Simulation summary

* hexagonal gallium(III) nitride, Ca<sub>Ga</sub> defect, charge state 0, total spin 1/2, point group approx. Cs: HSE06 net spin on all the Ca atoms 0.04 electrons, net spin on all the Ga atoms -0.02 electrons, net spin on all the N atoms 0.98 electrons
* monoclinic gallia, nearest-neighbor Ca<sub>Ga</sub>–V<sub>O</sub> pair, charge state 0, S = 1/2, at the O site coordinated by 3 Ga (mean bond length 1.91 Å) and the Ga site coordinated by 6 O (mean bond length 2.00 Å), approximately C1 symmetry: HSE06 (remark: this charge is never the stable one) net spin on all the Ca atoms 0.10 electrons, net spin on all the Ga atoms 0.57 electrons, net spin on all the O atoms 0.33 electrons